amorphous InGaZnO4 quenched at 3 K/ps, Zn atom (neighbours O at 1.94, 2.00, 2.04 and 2.14 Å; H at 1.66 Å; nearest metal Ga at 2.80 Å; 1.66 Å from the defect) at interstitial H (charge 0; as H on metal; nearest metals Zn at 1.7 Å, Ga at 2.2 Å, Ga at 2.7 Å, In at 2.9 Å and Zn at 3.2 Å)
functional: r²SCAN
remark: a learned potential made the glass; this form is never the stable one in HSE06
l = 0 component of the spin population in the atom's PAW augmentation sphere: -0.008 electrons
p-orbital spin population in the atom's PAW sphere: 0.015 electrons
atomic d spin population ρ_d within the PAW radius: 0.084 electrons

a-In–Ga–Zn–O with cation ratio In:Ga:Zn = 1:3:2, O atom (neighbours Ga at 1.87 Å (which has 4 O), Zn at 1.97 Å (4 O), In at 2.08 Å (4 O), Zn at 2.37 Å (5 O); 5.29 Å from the defect) at an O vacancy holding one H (charge 0; as H on metal; the missing O was bonded to 2 Ga and 1 Zn; nearest metals Ga at 1.9 Å, Zn at 1.9 Å, Ga at 2.5 Å, Ga at 3.2 Å and In at 3.4 Å)
functional: LAK on r²SCAN geometries
remark: a learned potential made the glass; this form is never the stable one in HSE06
l = 0 component of the spin population in the atom's PAW augmentation sphere: 0.008 electrons
p-orbital spin population in the atom's PAW sphere: 0.072 electrons

amorphous Ga-Zn-O with Ga:Zn = 5:1, Ga atom (neighbours O at 1.81, 1.84, 1.85 and 1.86 Å; nearest metal Ga at 2.82 Å; 2.36 Å from the defect) at an O vacancy holding two H (charge +1; as two H on metals; the missing O was bonded to 2 Ga and 2 Zn; nearest metals Ga at 2.0 Å, Zn at 2.0 Å, Zn at 2.3 Å, Ga at 2.4 Å and Ga at 3.3 Å)
functional: r²SCAN
remark: a learned potential made the glass; this form is never the stable one in HSE06
l = 0 component of the spin population in the atom's PAW augmentation sphere: -0.001 electrons
p-orbital spin population in the atom's PAW sphere: -0.001 electrons
atomic d spin population ρ_d within the PAW radius: 0.002 electrons

a-In–Ga–Zn–O with cation ratio In:Ga:Zn = 1:2:1, H atom (neighbours Zn at 1.64 Å (which has 3 O), Zn at 1.73 Å (3 O); nearest O at 2.76 and 2.88 Å) at an O vacancy holding one H (charge 0; as H on metal; the missing O was bonded to 1 In and 2 Zn; nearest metals Zn at 1.8 Å, Zn at 1.8 Å, In at 2.6 Å, Ga at 3.3 Å and Ga at 3.7 Å)
functional: LAK on r²SCAN geometries
remark: a learned potential made the glass; this form is never the stable one in HSE06
l = 0 component of the spin population in the atom's PAW augmentation sphere: 0.010 electrons

amorphous Ga-Zn-O with Ga:Zn = 1:1, Zn atom (neighbours O at 1.91, 1.92, 2.01 and 2.02 Å; nearest metal Ga at 2.94 Å; 3.72 Å from the defect) at an O vacancy holding one H (charge 0; as H on metal; the missing O was bonded to 2 Ga and 2 Zn; nearest metals Ga at 1.8 Å, Ga at 1.8 Å, Zn at 2.3 Å, Zn at 2.3 Å and Zn at 3.5 Å)
functional: LAK on r²SCAN geometries
remark: a learned potential made the glass; this form is never the stable one in HSE06
l = 0 component of the spin population in the atom's PAW augmentation sphere: 0.003 electrons
p-orbital spin population in the atom's PAW sphere: 0.003 electrons
atomic d spin population ρ_d within the PAW radius: 0.002 electrons

amorphous In-Ga-O with In:Ga = 1:5, Ga atom (neighbours O at 1.84, 1.85, 1.86 and 1.87 Å; nearest metal Ga at 3.07 Å; 4.65 Å from the defect) at an O vacancy (charge +1; the missing O was bonded to 1 In and 2 Ga; nearest metals Ga at 1.5 Å, Ga at 2.0 Å, In at 2.5 Å, Ga at 3.3 Å and Ga at 3.6 Å)
functional: r²SCAN
remark: a learned potential made the glass; this form is never the stable one in HSE06
l = 0 component of the spin population in the atom's PAW augmentation sphere: 0.002 electrons
p-orbital spin population in the atom's PAW sphere: 0.001 electrons
atomic d spin population ρ_d within the PAW radius: 0.001 electrons

a-In–Ga–Zn–O with cation ratio In:Ga:Zn = 1:4:1, O atom (neighbours Ga at 1.81 Å (which has 3 O), Ga at 2.09 Å (5 O), In at 2.09 Å (5 O); 3.63 Å from the defect) at interstitial H (charge 0; as a hydroxyl; nearest metals Ga at 2.1 Å, Ga at 2.4 Å, Zn at 2.4 Å, Ga at 2.6 Å and Ga at 3.3 Å)
functional: HSE06 on r²SCAN geometries
remark: a learned potential made the glass; it may ionize in a larger cell; this form is never the stable one in HSE06
l = 0 component of the spin population in the atom's PAW augmentation sphere: 0.006 electrons
p-orbital spin population in the atom's PAW sphere: 0.076 electrons

a-In–Ga–Zn–O with cation ratio In:Ga:Zn = 2:1:1, H atom (neighbours In at 1.86 Å (which has 4 O); nearest O at 2.43 and 2.69 Å) with the most spin in its sphere at interstitial H (charge 0; as H on metal; nearest metals In at 1.9 Å, Ga at 2.5 Å, In at 3.0 Å, Zn at 3.2 Å and In at 3.3 Å)
functional: HSE06 on r²SCAN geometries
remark: a learned potential made the glass; the structure isn't a minimum in HSE06; this form is never the stable one in HSE06
l = 0 component of the spin population in the atom's PAW augmentation sphere: 0.226 electrons

amorphous In-Zn oxide (In:Zn = 1:2), O atom (neighbours Zn at 1.98 Å (which has 4 O), In at 2.11 Å (6 O), In at 2.13 Å (4 O), Zn at 2.26 Å (5 O); 2.56 Å from the defect) at an O vacancy (charge +1; the missing O was bonded to 4 In; nearest metals In at 1.9 Å, In at 2.0 Å, In at 2.5 Å, Zn at 2.9 Å and In at 3.0 Å)
functional: LAK on r²SCAN geometries
remark: a learned potential made the glass; it may ionize in a larger cell; this form is never the stable one in HSE06
l = 0 component of the spin population in the atom's PAW augmentation sphere: 0.008 electrons
p-orbital spin population in the atom's PAW sphere: 0.062 electrons

amorphous In-Zn-O with In:Zn = 1:3, Zn atom (neighbours O at 1.96, 1.96, 2.14, 2.25 and 2.45 Å; H at 2.00 Å; nearest metal Zn at 2.74 Å; 2.0 Å from the defect) at interstitial H (charge 0; as H on metal; nearest metals Zn at 1.7 Å, Zn at 2.0 Å, Zn at 2.2 Å, Zn at 2.7 Å and Zn at 2.8 Å)
functional: r²SCAN
remark: a learned potential made the glass; the structure isn't a minimum in HSE06; this form is never the stable one in HSE06
l = 0 component of the spin population in the atom's PAW augmentation sphere: -0.006 electrons
p-orbital spin population in the atom's PAW sphere: -0.001 electrons
atomic d spin population ρ_d within the PAW radius: 0.015 electrons

amorphous Ga2O3, Ga atom (neighbours O at 1.86, 1.87, 1.97 and 2.01 Å; H at 1.69 Å; nearest metal Ga at 2.94 Å; 1.69 Å from the defect) at an O vacancy holding one H (charge 0; as H on metal; the missing O was bonded to 3 Ga; nearest metals Ga at 1.6 Å, Ga at 2.0 Å, Ga at 2.1 Å, Ga at 3.3 Å and Ga at 3.4 Å)
functional: LAK on r²SCAN geometries
remark: a learned potential made the glass; this form is never the stable one in HSE06
l = 0 component of the spin population in the atom's PAW augmentation sphere: 0.039 electrons
p-orbital spin population in the atom's PAW sphere: 0.044 electrons
atomic d spin population ρ_d within the PAW radius: 0.007 electrons

amorphous Ga-Zn oxide (Ga:Zn = 1:5), Zn atom (neighbours O at 1.91, 1.98 and 2.00 Å; nearest metal Zn at 2.84 Å; 2.47 Å from the defect) at an O vacancy (charge +1; the missing O was bonded to 4 Zn; nearest metals Zn at 1.8 Å, Zn at 2.1 Å, Zn at 2.3 Å, Zn at 2.5 Å and Zn at 3.4 Å)
functional: HSE06 on r²SCAN geometries
remark: a learned potential made the glass; this form is never the stable one in HSE06
l = 0 component of the spin population in the atom's PAW augmentation sphere: 0.019 electrons
p-orbital spin population in the atom's PAW sphere: 0.023 electrons
atomic d spin population ρ_d within the PAW radius: 0.013 electrons

a-In–Ga–Zn–O with cation ratio In:Ga:Zn = 2:3:1, In atom (neighbours O at 2.04, 2.11, 2.14, 2.20 and 2.25 Å; nearest metal Zn at 3.06 Å; 4.73 Å from the defect) at an O vacancy (charge +1; the missing O was bonded to 1 In, 1 Ga and 2 Zn; nearest metals Zn at 1.9 Å, Zn at 1.9 Å, Ga at 2.0 Å, In at 2.4 Å and In at 3.3 Å)
functional: HSE06 on r²SCAN geometries
remark: a learned potential made the glass; the structure isn't a minimum in HSE06; this form is never the stable one in HSE06
l = 0 component of the spin population in the atom's PAW augmentation sphere: 0.002 electrons
p-orbital spin population in the atom's PAW sphere: 0.000 electrons
atomic d spin population ρ_d within the PAW radius: 0.000 electrons

a-In–Ga–Zn–O with cation ratio In:Ga:Zn = 1:1:2, O atom (neighbours Zn at 2.01 Å (which has 4 O), Zn at 2.07 Å (4 O), In at 2.10 Å (4 O), In at 2.11 Å (5 O); 3.06 Å from the defect) at an O vacancy (charge +1; the missing O was bonded to 1 In and 3 Zn; nearest metals Zn at 1.9 Å, In at 1.9 Å, Zn at 2.3 Å, Zn at 2.5 Å and Zn at 3.5 Å)
functional: HSE06 on r²SCAN geometries
remark: a learned potential made the glass; this form is never the stable one in HSE06
l = 0 component of the spin population in the atom's PAW augmentation sphere: 0.007 electrons
p-orbital spin population in the atom's PAW sphere: 0.071 electrons

a-In–Ga–Zn–O with cation ratio In:Ga:Zn = 1:3:6, Zn atom (neighbours O at 1.94, 2.00, 2.11, 2.28 and 2.41 Å; nearest metal Ga at 2.93 Å; 4.37 Å from the defect) at an O vacancy (charge +1; the missing O was bonded to 2 Ga and 1 Zn; nearest metals Ga at 1.8 Å, Zn at 2.2 Å, Ga at 2.3 Å, Zn at 3.1 Å and Ga at 3.1 Å)
functional: LAK on r²SCAN geometries
remark: a learned potential made the glass; it may ionize in a larger cell; this form is never the stable one in HSE06
l = 0 component of the spin population in the atom's PAW augmentation sphere: 0.004 electrons
p-orbital spin population in the atom's PAW sphere: 0.000 electrons
atomic d spin population ρ_d within the PAW radius: 0.000 electrons

amorphous In-Ga-Zn oxide (In:Ga:Zn = 4:2:3), In atom (neighbours O at 2.05, 2.14, 2.14 and 2.29 Å; nearest metal Ga at 3.18 Å; 1.88 Å from the defect) with the most spin in its sphere at an O vacancy (charge +1; the missing O was bonded to 3 In; nearest metals In at 1.9 Å, In at 2.2 Å, In at 2.3 Å, Ga at 3.0 Å and Zn at 3.1 Å)
functional: HSE06 on r²SCAN geometries
remark: a learned potential made the glass; it may ionize in a larger cell; this form is never the stable one in HSE06
l = 0 component of the spin population in the atom's PAW augmentation sphere: 0.083 electrons
p-orbital spin population in the atom's PAW sphere: 0.062 electrons
atomic d spin population ρ_d within the PAW radius: 0.009 electrons

a-In–Ga–Zn–O with cation ratio In:Ga:Zn = 5:1:6, In atom (neighbours O at 2.04, 2.05, 2.06 and 2.07 Å; nearest metal Zn at 3.10 Å; 4.34 Å from the defect) at an O vacancy holding one H (charge 0; as H on metal; the missing O was bonded to 1 In and 3 Zn; nearest metals Zn at 1.9 Å, Zn at 2.0 Å, In at 2.2 Å, Zn at 2.2 Å and Zn at 3.1 Å)
functional: HSE06 on r²SCAN geometries
remark: a learned potential made the glass; it may ionize in a larger cell; this form is never the stable one in HSE06
l = 0 component of the spin population in the atom's PAW augmentation sphere: 0.009 electrons
p-orbital spin population in the atom's PAW sphere: 0.003 electrons
atomic d spin population ρ_d within the PAW radius: 0.000 electrons